DFT results

We ran LDA on a (110) superlattice composed of the perovskites SrTiO₃ and CaHfO₃ (repeating sequence of 1 then 1 cation planes, unstressed cell) (remark: not checked against measurements) and found that its energy relative to 0.5 perovskite SrTiO3 + 0.5 perovskite CaHfO3 is 114.2 meV per formula unit.